First-principles data

Formula & Case & Functional & Calculated energy band gap [eV] \\
\hline
HfTe2 & sheet & HSE06 & 0.00 \\